Computed values

ordered In0.6Al0.4P0.8As0.2 (C2, No. 5); DFT-PBEsol; formation enthalpy -0.34 eV/atom
IrIn2O6 (P42/mnm), (001) surface, 14.7 Å film; DFT-PBEsol (remark: doubtful); E_vac − E_F 5.09 eV